Calculated properties

ordered Hf$_{0.125}$Zr$_{0.875}$N (P-6m2); PBEsol; DOS within ~0.4 eV of E$_F$: 0.265 states/eV per atom
TaVSi2As2 (P4mm); optB88-vdW; calculated bandgap energy: 0.00 eV
Y$_3$Al (111) (Pm-3m), 10.9 Å slab; r2SCAN+rVV10; calculated bandgap energy: 0.00 eV
V6GaRh (Pm-3); PBEsol; DOS within ~0.4 eV of E$_F$: 1.113 states/eV per atom